First-principles data

Compound, System, Functional, Remark, Result
unsupported (001) nanosheet comprising 6 cationic layers of m-ZrO2 (P21/c), "biaxially strained by +3%, no adsorbates", HSE06 on r2SCAN+rVV10 geometries, not checked against measurements; the k-mesh can miss a band edge, VBM depth below the mean vacuum level of the two faces 7.83 eV; mean electron affinity of the two faces 2.75 eV; calculated energy band gap (counting any surface states) 5.08 eV
"freestanding (110)-oriented HfO2 thin film 8 cation layers thick, cut from the ferroelectric orthorhombic Pca2_1 phase", "polar along c, each face carrying 3 × 2 F in place of 3 O per 36 Å²", one-shot HSE06 on r2SCAN+rVV10 orbitals and geometries, this method missed its lab check; it may have no barrier to the lower form; only metastable; the k-mesh can miss a band edge, ionization energy from the bulk VBM averaged over both surfaces 10.71 eV
"t-Hf0.5Zr0.5O2 (001) slab in vacuum (P42/nmc, 4 cation layers)", "3.6 × 3.6 × 5.2 Å cell setting, Hf/Zr ordered in alternate layers, 2 O removed per 26 Å² of each surface and 2 F added per atom removed", one-shot HSE06 on r2SCAN+rVV10 orbitals and geometries, "not checked against measurements; the film left that phase as it relaxed, and what it became depends on the search; the k-mesh can miss a band edge", VBM depth below the mean vacuum level of the two faces 9.35 eV; mean electron affinity of the two faces 3.21 eV; calculated energy band gap (counting any surface states) 6.14 eV